| Formula | Space group | System | Method | Ionization potential (IP) [eV] |
|---|---|---|---|---|
| Sr5Nb4O15 | P-3c1 | (01-11) surface, ending in SrO2 (out of SrO3) over O (out of SrO3) and O, from the bulk band edges | r²SCAN | 5.53 |